First-principles data

triclinic CsIBr6 (No. 2), initial space group P-1 by DD-r2SCANH => theoretical band gap 3.41 eV
trigonal SnAs4Se7 (No. 164) by r2SCAN+rVV10 => theoretical band gap 0.36 eV
monoclinic In5Ga3Te8 (No. 6), +1% biaxial strain parallel to (001) by DFT-LDA => theoretical band gap 0.00 eV
tetragonal Ca3Cr2O7 (No. 139) by hybrid DFT (HSE06) (remark: not the ground state; doubtful) => theoretical band gap 0.21 eV
monoclinic CuP2MoSe6 (No. 12) by PBEsol+DMFT => theoretical band gap 0.00 eV
triclinic Pb4Cd2O4BrCl3 (No. 1), +0.75% biaxial strain parallel to (010) by DFT-LDA => theoretical band gap 2.12 eV
monoclinic Rb2SrSn2Se4 (No. 12), at the lattice parameters of Rb2SrSn2S4 by vdW-DF-C09 => theoretical band gap 0.75 eV
monoclinic NbMn2Te6 (No. 12), -1.6% biaxial strain parallel to (010) by hybrid DFT (HSE06) => theoretical band gap 0.00 eV
tetragonal K3MnCl5 (No. 140), spin-paired calculation by MGGAC => theoretical band gap 0.00 eV
tetragonal Pd2CuIn (No. 123), -1% biaxial strain parallel to (110) by WC => theoretical band gap 0.00 eV
triclinic MgSiAsP (No. 1), ordered, space group P1, 58% unlike pairs by DFT (PBEsol) => theoretical band gap 1.05 eV
Ni5Cu7 (P3m1), at 1.5 GPa by SOGGA => theoretical band gap 0.00 eV